Simulation summary

gas-phase reaction AlH3(NMe3) + HF → AlH2F(NMe3) + H2 by PBE0-D3(BJ) -> magnitude of the imaginary frequency at the transition state 571 1/cm, transition-state F-H bond length (bond being broken) 1.099 Å, transition-state Al-H bond length (bond being broken) 1.768 Å, interatomic distance of the forming hydrogen-hydrogen bond in the transition structure 1.091 Å, Al-F distance of the forming bond at the TS 2.020 Å